Task: estimate the optB88-vdW result for Rh3Sn4 (R-3m).
Answer: near-Fermi-level density of states (DOS, window half-width ≈ 0.2 eV) 0.848 states/eV per atom

Task: estimate the TM result for cubic CoRuZrGe (F-43m, no. 216).
Answer: net magnetic moment μ 0.25 μB/atom

Q: What does revTPSS give for anti-CdI2-type dititanium oxide (uniaxial strain ∥ [0001]: +1%, transverse dimensions constant)?
A: The near-Fermi-level density of states (DOS, window half-width ≈ 0.2 eV) is 0.364 states/eV per atom and the mean Fermi speed is 3.907 10⁵ m/s.

Q: What does PBEsol give for tetragonal InCu2Ta (P4/mmm, no. 123)?
A: The volume per atom is 15.2 A^3/atom.

Task: estimate the r²SCAN result for tetragonal Rh3Mn2In (P4/mmm, no. 123).
Answer: net magnetic moment μ 1.49 μB/atom

Q: What does MN15-L give for tetragonal Bi4Sr4K2RbCs (I4mm, no. 107) (+1.6% (001) biaxial strain)?
A: The m_h* (harmonic average over directions) is 0.747 m₀ and the median photon energy hν for optical transitions is 2.558 eV.

Task: estimate the QSGW result for tetragonal BiGaNi2Hf2 (P-4m2, no. 115) (in the unit cell of Hf2Pt2GaBi).
Answer: calculated lowest direct bandgap 0.292 eV

Q: What does HSE12 give for monoclinic Sn4AtI7 (Cm, no. 8)?
A: The conduction-band effective mass is 0.31 m₀.

Q: What does PBEsol give for trigonal ZrSiC2 (P3m1, no. 156)?
A: The calculated band-gap energy is 0.31 eV.

Q: What does BEEF-vdW give for tetragonal Ga2In (I4/mmm, no. 139) (+3% (001) biaxial strain) (remark: doubtful: the k-mesh, or the interpolation on it, may be too coarse)?
A: The volume per atom is 23.4 A^3/atom.

As measured, unstrained Si3N4 (amorphous, noncrystalline) has a refractive index of 2.066 (at 413.3 nm).
Q: What does TM give for gamma-silicon nitride (biaxially strained by +3% in the (111) plane, cell otherwise fixed)?
A: The photon energy at which the absorption coefficient reaches 10 μm⁻¹ is 5.398 eV, the reflectivity R(λ = 589 nm) is 16.76 %, the RI at 589 nm is 2.386, the extinction coefficient at 589 nm is 0.000, the RI at 193 nm is 3.174 and the extinction coefficient at 193 nm is 0.534.

Task: estimate the LDA result for PbSb2O6-type nickel antimonate (at p = 4.5 GPa).
Answer: net magnetic moment μ 0.22 μB/atom